HSE06 predicts that Sr3O5H4 (P-3m1) has a calculated minimum vertical gap between the valence and conduction bands of 5.01 eV and a calculated Eg^SOC of 4.99 eV.
r²SCAN+rVV10 shifted to the HSE06 gap gives PdBaS2 (Cmcm) a static index of refraction (electronic only) of 2.62, an ε∞ of 6.86, a refractive index at 589 nm of 3.00, an optical anisotropy Δn in the long-wavelength limit of 0.412, a refractive-index anisotropy at 589 nm of 0.991 and a direct absorption onset at α = 1 μm⁻¹ of 1.87 eV.
r²SCAN predicts that AlNi12VTi2 (P-6m2) has a bandwidth of hyperbolic dispersion of 0.00 eV and an average interband ε₂ between 800 and 2500 nm of 49.
HSE06 predicts that C13H14N2O6 (P1) has a calculated minimum vertical gap between the valence and conduction bands of 2.40 eV and a calculated Eg^SOC of 2.40 eV.
r²SCAN gives Pa2SrBa3O9 (C2) an O 2p orbital occupancy per atom of 4.9 and an occupied O 2p band center relative to the valence band maximum of -1.59 eV.
r²SCAN gives AlZn7 (P-6m2) a σ_abs/V for a small spherical nanoparticle in water at λ = 400–700 nm of 4.0 μm²/μm³ and a σ_abs/V for a small spherical nanoparticle in water at λ = 700–1350 nm of 2.6 μm²/μm³.
r²SCAN gives Ca3P14 (P21/c) a single-crystal elastic constant C46 of 7.9 GPa.
r²SCAN predicts that Sc2CoAg (P4/mmm) has a Bader partial charge averaged over Sc sites of 1.46 e, a Bader partial charge averaged over Co sites of -1.66 e and a Bader partial charge averaged over Ag sites of -1.27 e.
r²SCAN predicts that K2AgAl3F12 (R-3m) has a hole effective mass in the ab plane of 38 m₀.
r²SCAN gives La8Si5Sb (I-4) a density of states at the Fermi level with spin-orbit coupling of 0.71 per eV per atom.
r²SCAN predicts that Al3Cu6PdLa2 (P2/m) has an interband ε2 at 0.5 eV of 113, an interband ε2 at 0.75 eV of 55, an interband ε2 at 1 eV of 37, an interband ε2 at 1.25 eV of 25, an interband ε2 at 1.5 eV of 17 and an interband ε2 at 2 eV of 11.
r²SCAN predicts that Re2Dy (P63/mmc) has a DOS at the Fermi level of 0.72 per eV per atom.